r2SCAN run on Zr2InN (P63/mmc), Cd substituting for In, 1 in 8 finished: lattice constant a = 3.294 Å
HSE06 run on Cd4ZnS5 (Imm2) finished: lattice constant a = 4.083 Å, lattice constant b = 20.53 Å, lattice constant c = 5.804 Å, density = 4.611 g/cm³, mean distance to the nearest neighbour = 2.470 Å, shortest distance between two atoms = 2.356 Å
HSE06 run on Ge1 O4 Ra2 (No. 139) finished: lattice constant a = 4.055 Å, lattice constant c = 13.49 Å, density = 8.817 g/cm³, mean distance to the nearest neighbour = 2.167 Å, shortest distance between two atoms = 1.844 Å
r2SCAN run on Ti4SiC2S (P-6m2), P substituting for C, 1 in 8 finished: lattice constant a = 3.169 Å, lattice constant c = 12.02 Å, mean distance from the doped site to its 6 nearest neighbours = 2.309 Å, change in volume per atom = 3.042 %